Formula; Space group; Case; Method; Remark; Result
wurtzite aluminum nitride; P63mc, no. 186; (V_N–Ge_Al) defect complex, charge -1, spin 1/2, about Cs symmetry, nucleus: Al with 4 N at 1.86 to 1.90 Å, 5.27 Å from the atom with the most spin, mean of 2 alike; r2SCAN on HSE06 geometries; "this charge is never the stable one; the sign means little, as η is near 1"; aluminum-27 nuclear quadrupole coupling eQV_zz/h 2.24 MHz
the reaction CH2CN* → CHCN* + H* on Al/Cu-terminated η2-CuAl(001) (axes b < c < a); -; -; harmonic transition-state theory on RPBE//rev-vdW-DF2; -; "decadic logarithm of the forward rate coefficient in s⁻¹ at 200 °C 0.5; decadic logarithm of the forward rate coefficient in s⁻¹ at 300 °C 2.7; decadic logarithm of the forward rate coefficient in s⁻¹ at 400 °C 4.2; log₁₀(k_−1/s⁻¹), reverse step, per site with θ = 1 for each reacting adsorbate, T = 300 °C 5.5"